First-principles data

- B on Si's site near the interface of SiO2 on the polar faces of 4H-SiC, 1.5 Å into the 4H-SiC from interface 2, the C face, (000-1), of 4H-SiC against SiO2, at a site bonded to 4 C: HSE06 (remark: one site in one model; this method missed its lab check) ε_vert(+1 → 0) − E_VBM of 4H-SiC 1.50 eV, E_rel (q: +1 → 0, after the vertical transition) 0.78 eV, ε_vert(0 → +1) − E_VBM of 4H-SiC 0.06 eV, E_rel (q: 0 → +1, after the vertical transition) 0.65 eV, configuration-coordinate difference ΔQ between the +1 and 0 charge states 1.7 amu^½ Å